GFN1-xTB (tight binding) gives Pb<sub>3</sub>CdSe<sub>4</sub> (space group R-3m, No. 166) a volume of 25.7 Å³/atom.
PET-OMAD-S (machine-learned potential) gives Mg2Si2SbPAs2 (space group C2) an energy of formation of -0.24 eV/atom.